transition-state theory with Eckart tunneling on ωB97M-V//ωB97X-D3(BJ) gives the protonolysis reaction BCl₃(g) + HI(g) → BCl₂I(g) + HCl(g) (remark: this method missed its lab check on rates) a log10 of the rate constant in cm³ molecule⁻¹ s⁻¹ (100 °C, high-pressure limit) of -28.3, a log10 of the rate constant in cm³ molecule⁻¹ s⁻¹ (200 °C, high-pressure limit) of -25.0, a log10 of the rate constant in cm³ molecule⁻¹ s⁻¹ (300 °C, high-pressure limit) of -22.8 and a log10 of the rate constant in cm³ molecule⁻¹ s⁻¹ (400 °C, high-pressure limit) of -21.2.
RPBE//rev-vdW-DF2 predicts that the reaction RuO(EtCp)* → Ru(EtCp)* + O* on Ru(10-11) (remark: this method puts whole depositions too far uphill) has a reaction energy (each species adsorbed separately) of -0.54 eV.
DD-PBE0 predicts that one added water molecule (whole or as two hydroxyls) in amorphous In-Zn oxide (In:Zn = 2:1) (at a site beside a void where it rests at charge 0 as two hydroxyls, with O bonded to In at 2.20 Å, In at 2.31 Å, In at 2.40 Å, and O bonded to Zn at 2.02 Å, In at 2.26 Å, Fermi level at the conduction band minimum, against water vapour) (remark: a learned potential made the glass; not checked against measurements, and a related check on crystals missed; without dispersion; one site in one model) has a formation energy (charge 0) of -1.24 eV.
RPA@PBEsol//r2SCAN+rVV10 gives adsorbed HF on Si(111):H with every surface Si site bearing one H (coverage 0.87 per nm², intact) (remark: not checked against measurements) an adsorption energy (negative if bound) of -0.04 eV.
r2SCAN+rVV10 predicts that Pb (single atom) / free-standing pristine 1L GaS (at the transition state for passing through) has a distance from the sheet's mid-plane of 0.28 Å, a Bader charge of Pb of 0.43 e, a Hirshfeld moment of Pb of 0.00 μB, a net spin moment of 0 μB, a shortest Pb-S distance of 2.67 Å and a shortest Pb-Ga distance of 2.73 Å.
r2SCAN+rVV10 predicts that the reaction O-H* + Ru(PhEt)(Et-chd) → O-Ru(PhEt)(Et-chd·H)* (Ru(PhEt)(Et-chd) = (1-ethyl-1,4-cyclohexadiene)(ethylbenzene)ruthenium) on amorphous WO3 with 4.1 OH per nm² (a model of tungsten's native oxide) (1.46 nm² cell) (remark: one patch of a glass that a learned potential made) has a Bader charge of the reacting H atom at the transition state of 0.46 e, a Bader charge of the reacting Ru atom at the transition state of 0.77 e and a Bader charge of the reacting C atom at the transition state of -0.23 e.
TASK on r2SCAN+rVV10 geometries gives a shorted capacitor of polar (Pca21) ZrO2 (001) between Mo(110) electrodes (8 cation planes thick, bcc Mo strained to fit the film, abrupt single-domain model, polarization counted from cubic fluorite) (remark: the same calculation in HSE06 missed its lab check) an electron barrier (interface that the polarization points away from) of 1.76 eV, an electron barrier (interface that the polarization points toward) of 1.57 eV, a hole barrier (interface that the polarization points away from) of 3.36 eV and a hole barrier (interface that the polarization points toward) of 3.55 eV.
HSE06 ΔSCF on r2SCAN+rVV10 geometries predicts that a C atom (bonded to 2 H, C and S) of intact adsorbed EtSH on dried amorphous SiO2, with strained, exposed Si and 1.4 free OH per nm² (coverage 0.69 per nm²) (remark: its lab check passed, but had no case like this; one small patch, and a learned potential made the glass; the surface is metastable, as it has a lower form; at best metastable, as a reacted form is lower) has a core-level C 1s binding energy (from the vacuum level of the adsorbate-free surface, calibrated to one measured line) of 292.40 eV.
DFT (LDA) gives an anatase cell of 8 TiO₂ units in which gadolinium replaces 2 of the titanium atoms and 1 oxygen atom is missing (lowest arrangement found, stress-free, space group P1, the ideal anatase cell's axes a ≤ b) (remark: the same calculation in r2SCAN+rVV10 missed its lab check; the anatase cell is probably only metastable; the anatase cell is partly reconstructed) a soft-mode frequency along a of 55 cm-1, a soft-mode frequency along b of 207 cm-1, a soft-mode frequency along c of 55 cm-1, a soft-mode share of the ionic permittivity along a of 0.15, a soft-mode share of the ionic permittivity along b of 0.09 and a soft-mode share of the ionic permittivity along c of 0.11.
r2SCAN+rVV10 gives HfCl4 adsorbed on a full inhibitor layer of 1-hexyne (bound by BuCCH → C6H9* + ½ H2; 6.1 per nm²) on bare Cu(111) (1.48 nm² cell) (remark: not checked against measurements) a molecular adsorption energy (negative if bound) of -0.31 eV.
HSE06 ΔSCF on r2SCAN+rVV10 geometries predicts that an N atom (bonded to 3 C, and to Al of the surface) of intact adsorbed NMe3 on amorphous Al2O3 with 7.2 OH per nm² (coverage 0.90 per nm²) (remark: not checked against measurements; one small patch, and a learned potential made the glass; the surface is metastable, as it has a lower form) has a core-level N 1s binding-energy shift (relative to N bonded to 3 C in gaseous NMe3) of 1.06 eV.
ωB97M-V//ωB97X-D3(BJ) gives AlCl₃ + Si₂H₆ → Al(SiH₃)Cl₂ + SiH₃Cl (silylation, gas phase) (remark: not checked against measurements) a reaction enthalpy at 298 K of 51.9 kJ/mol, a Gibbs energy of reaction at 100 °C and 1 bar of 43.9 kJ/mol, a Gibbs energy of reaction at 200 °C and 1 bar of 42.4 kJ/mol, a Gibbs energy of reaction at 300 °C and 1 bar of 41.0 kJ/mol and a Gibbs energy of reaction at 400 °C and 1 bar of 39.7 kJ/mol.
rev-vdW-DF2 gives a vacancy of S beside a vacancy of S in the same plane in free-standing monolayer WSSe (Janus 2H) (remark: such values missed their lab check) a transition level above valence band (0/-1) of 1.58 eV, a transition level below conduction band (0/-1) of 0.16 eV and a transition level relative to the vacuum level (0/-1) of -4.06 eV.
DD-PBE0 on HSE06 geometries predicts that a Ruᵢ center in monoclinic HfO₂ (#14) (charge +1, spin 1/2, about Ci symmetry, nucleus: Hf with 7 O at 2.03 to 2.28 Å, 3.3 Å from the atom with the most spin, mean of 2 alike) has a net spin on the atom (in its Voronoi cell) of 0.000 electrons.
scalar-relativistic PBE0 gives an isolated neutral K–Zn atom pair (lowest electronic state found, relative to the separate atoms) (remark: not checked against measurements) an interaction energy (1.8 Å apart) of 5.783 eV, an interaction energy (2 Å apart) of 3.526 eV, an interaction energy (2.2 Å apart) of 2.187 eV, an interaction energy (2.4 Å apart) of 1.267 eV, an interaction energy (2.6 Å apart) of 0.688 eV and an interaction energy (2.8 Å apart) of 0.332 eV.
ωB97M-V//ωB97X-D3(BJ) gives the gas-phase ion-pair formation e⁻ + AsCl2(OEt) → AsCl2⁻ + OEt⁺ (rearranged) + e⁻ (remark: not checked against measurements; a ground state's spin is unsure) a thermochemical threshold energy at 0 K of 7.64 eV.
CCSD(T)//ωB97X-D3(BJ) predicts that dissociative electron ionisation of an isolated Rh(CO)(N₂) molecule into Rh(N₂)⁺, neutral CO and 2 outgoing electrons (remark: not checked against measurements; some of this molecule's thresholds have a large triples correction) has a thermochemical threshold energy at 0 K of 9.46 eV.
ωB97M-V//ωB97X-D3(BJ) gives the gas-phase dissociation B(CF3)3⁺ (rearranged) → B(CF3)2 + CF3⁺ (remark: not checked against measurements; the ion is at best metastable) a dissociation energy at 0 K of 3.11 eV.
DFT (PBEsol) predicts that monoclinic (P21/c) ZrO2 with Gd on 18.8% of the cation sites and compensating vacancies on 4.69% of the O sites (stress-free, one quasi-random Zr26Gd6O61 cell) (remark: not checked against measurements) has a mean optical permittivity of 5.06.
LC-ωPBE-D3(BJ)/SMD//B3LYP-D4 predicts that Si–Ge bond oxidation by peracetic acid (PAA) in water for the Si(OSiH₃)(GeH₃)₂-GeH₃ cluster model of SiGe beneath its native oxide (3 further explicit waters, etchant at 1 mol/L, one-step oxidation) (remark: this method missed its lab check; the change with temperature is unreliable; ωB97M-V's barriers for Ge and SiGe are far above those from measured etch rates) has a log10 of the Eyring rate per bond in s⁻¹ (80 °C, 1 mol/L of etchant) of -6.2.
DFT (r2SCAN) gives interstitial fluorine at the Σ3 (111)[1-10] symmetric tilt GB in NiAl (CsCl structure type) (most stable interstitial site, one solute atom per 0.57 nm²) (remark: not checked against measurements) a segregation energy from an interstitial site in bulk NiAl (negative if bound) of -1.43 eV.
harmonic transition-state theory on r2SCAN+rVV10//rev-vdW-DF2 gives the surface reaction Ir(cyclo[C(CHCH₃)CHCHCHCH])(CO)₂_ads → Ir(CO)₂_ads + cyclo[C(CHCH₃)CHCHCHCH]_ads on Ir(111) (remark: the same calculation in rev-vdW-DF2 missed its lab check on barriers) a log10 of the forward rate constant in s⁻¹ (200 °C) of 6.2, a log10 of the forward rate constant in s⁻¹ (300 °C) of 7.4, a log10 of the forward rate constant in s⁻¹ (400 °C) of 8.2 and a log10 of the backward rate constant in s⁻¹ (300 °C, per site at unit coverages) of 5.7.
transition-state theory on optB88-vdW//r2SCAN+rVV10 (no better than guessing on published processes) gives the initial uptake of MoO2Cl2 after the inhibitor acetylacetone (enol) (100 Pa; a layer with a one-molecule gap in each cell wherever it stays) on bare Mo(110) versus AlN(0001), with NH2 on three in four of the top Al atoms and NH3 on the rest (precursor at 10 Pa) (remark: r2SCAN+rVV10 missed its lab check on sticking probabilities; first steps on ideal surfaces, not a film's selectivity; the limits are for a further step that takes 1 s or no time; this approach missed its lab check on selectivity; uptake on AlN is rough; uptake on Mo(110) may be too high) a lower limit of log10 of the uptake rate on Mo(110) over that on AlN (250 °C) of 3.0, a lower limit of log10 of the uptake rate on Mo(110) over that on AlN (400 °C) of 3.7, a lower limit of log10 of the uptake rate on Mo(110) over that on AlN (550 °C) of -0.1, a upper limit of log10 of the uptake rate on Mo(110) over that on AlN (250 °C) of 6.0, a upper limit of log10 of the uptake rate on Mo(110) over that on AlN (400 °C) of 5.9 and a upper limit of log10 of the uptake rate on Mo(110) over that on AlN (550 °C) of 5.9.
rev-vdW-DF2 gives the elementary step CH₃* + O* → CH₂* + OH* on Rh(211) (remark: this method missed its lab check) an activation barrier from the separately adsorbed reactants of 1.13 eV.
rev-vdW-DF2 gives parallel-stacked 4-layer WS₂ with an AbA BcB AbA BcB sequence (sites lettered from the bottom, anions in capitals, doped by two symmetric gates, carriers at 300 K, atoms held fixed) (remark: not checked against measurements) a share of the carriers on layer 3 from the bottom with 1×10¹³ holes per cm² of 0.35, a share of the carriers on layer 4 from the bottom with 1×10¹³ holes per cm² of 0.12, a share of the carriers on layer 1 from the bottom with 0.3×10¹³ holes per cm² of 0.11, a share of the carriers on layer 2 from the bottom with 0.3×10¹³ holes per cm² of 0.43, a share of the carriers on layer 3 from the bottom with 0.3×10¹³ holes per cm² of 0.36 and a share of the carriers on layer 4 from the bottom with 0.3×10¹³ holes per cm² of 0.10.
scalar-relativistic CCSD(T) predicts that an isolated pair of neutral Zr and Sn atoms (lowest electronic state found, spin-unrestricted) (remark: unlike r2SCAN's) has a net number of unpaired spins (2.2 Å apart) of 0.00 and a net number of unpaired spins (2.4 Å apart) of 2.
r2SCAN on r2SCAN+rVV10 geometries gives a Cl atom (bonded to Si) of gaseous chlorotrimethylsilane (SiMe3Cl) (isolated molecule) a Bader charge of Cl (ground state) of -0.79 e and a Bader charge of Cl (with the core hole, counting its charge) of 0.03 e.
DFT (PBEsol) gives a two-dimensional NbOBr₂ monolayer with the NbOI₂-type lattice (at -2% biaxial strain, in a form with no polar shift, on the polar form's lattice) (remark: not checked against measurements; it has no polar well) an energy relative to the polar form of 0.0 meV per 8-atom cell.
DD-PBE0 predicts that N on O's site in amorphous In-Ga-Zn oxide (In:Ga:Zn = 2:1:3) (at an O site originally bonded to Ga at 1.87 Å, Zn at 1.97 Å, Zn at 2.02 Å, Zn at 2.20 Å, Fermi level at the conduction band minimum, against ½N2 and ½O2) (remark: a learned potential made the glass; not checked against measurements, and a related check on crystals missed; one site in one model) has a formation energy (charge +1) of 5.94 eV and a formation energy (charge -1) of 3.72 eV.
scalar-relativistic MP2 predicts that an isolated neutral K–Ga atom pair (lowest electronic state found, classical scattering by the repulsive part of the potential, by centre-of-mass energy) (remark: not checked against measurements) has a momentum-transfer cross section (at 100 eV) of 3.67 Å², a momentum-transfer cross section (at 300 eV) of 2.08 Å², a momentum-transfer cross section (at 1000 eV) of 1.05 Å² and a momentum-transfer cross section (at 3000 eV) of 0.518 Å².
DFT (r2SCAN) predicts that polar orthorhombic Hf₀.₂₅Zr₀.₇₅O₂ (S.G. 29, Pca21), 3.12% O site vacancies, uncompensated (stress-free, one quasi-random Zr24Hf8O62 cell, single domain, axis 1 the long one and 3 along the polarization as counted from fluorite) (remark: not checked against measurements) has a piezoelectric constant e33 of -1.74 C/m², a piezoelectric constant e31 of -1.69 C/m², a piezoelectric constant e32 of -1.70 C/m², a piezoelectric constant e15 of -0.28 C/m² and a piezoelectric constant e24 of 0.69 C/m².
transition-state theory on optB88-vdW//r2SCAN+rVV10 (no better than guessing on published processes) gives the initial uptake of tetrakis(dimethylamido)hafnium after the inhibitor bis(dimethylamino)dimethylsilane (100 Pa; a layer with a one-molecule gap in each cell wherever it stays) on TiN(111) having a complete layer of O at the next N positions with H on one O in three, as against amorphous HfO₂ with 6.7 OH/nm² (precursor at 10 Pa) (remark: r2SCAN+rVV10 missed its lab check on sticking probabilities; first steps on ideal surfaces, not a film's selectivity; one patch of a glass that a learned potential made; this approach missed its lab check on selectivity; uptake on HfO2 may be too high; uptake on oxidised TiN is rough) a log10 of the uptake rate on oxidised TiN over that on HfO2 (150 °C) of 0.0, a log10 of the uptake rate on oxidised TiN over that on HfO2 (250 °C) of 0.0 and a log10 of the uptake rate on oxidised TiN over that on HfO2 (350 °C) of 0.0.